LAK predicts that tetragonal Ba3TiO5 [I4/mcm] has a theoretical largest spacing between adjacent energy levels near the Fermi level of 3.072 eV and a theoretical E_LUMO − E_HOMO of 3.072 eV.